Dy<sub>3</sub>GaTe<sub>2</sub> in C2/m, no. 12 | DFT-r2SCAN | volume: 28.2 Å3/atom
Cu2ZnSnTe2Se2 in P1 | DFT-r2SCAN | magnetic moment: 0.00 μ_B/atom
Sc<sub>3</sub>PtCu<sub>2</sub> in P-3m1, no. 164 | DFT-PBEsol | bulk modulus B: 115 GPa
Er<sub>4</sub>Ni<sub>3</sub>Ir in Pmm2, no. 25 | DFT-r2SCAN | ρ<sub>ph</sub>(300 K) along the best-conducting direction (r2SCAN): 23.25 μΩ-cm